{"formula": "thermal-mode ALD Mo on Mo(110) (precursor: MoOF₄, co-reactant: B₂H₆)", "case": "doses: 10 Pa for 2 s then 100 Pa for 10 s, with 5 s purges", "xc": "a mean-field microkinetic model on r²SCAN+rVV10//rev-vdW-DF2 (worse than guessing on published processes)", "remark": "this model missed its lab check; saturation is unsure, as dense layers rebuild the surface; no growth of Mo, with solid B2O3 favoured; that may be false, as this functional puts deposition too far uphill", "net number of Mo atoms deposited per unit area per cycle at 300 °C [atoms/nm²]": 0.00}